{"formula": "Pb2ZrTiO6", "sg": "I4mm", "xc": "GGA-PBE", "mean distance to the closest neighbouring atom [Å]": 2.053, "cell parameter a [Å]": 5.701}
{"formula": "Ge3Bi3Sb2AsSe12", "case": "sheet", "xc": "r²SCAN", "mean distance to the closest neighbouring atom [Å]": 2.724, "out-of-plane distance between the outermost atoms [Å]": 10.68, "cell parameter a [Å]": 6.929, "mean bond length at the Sb site for 6-fold coordination [Å]": 2.890, "mean bond length at the As site for 6-fold coordination [Å]": 2.813}
{"formula": "HfZr2CN2", "sg": "Imm2", "case": "(010) surface plane, 4.6 Å thick film", "xc": "GGA-PBEsol", "mean distance to the closest neighbouring atom [Å]": 2.200, "slab thickness d between the centres of the outermost atoms [Å]": 2.368, "min. internuclear distance [Å]": 2.153}
{"formula": "fluorite-type NiSi2", "case": "(110) surface plane, 9.6 Å thick film", "xc": "GGA-PBE", "mean distance to the closest neighbouring atom [Å]": 2.327, "slab thickness d between the centres of the outermost atoms [Å]": 7.792, "min. internuclear distance [Å]": 2.286}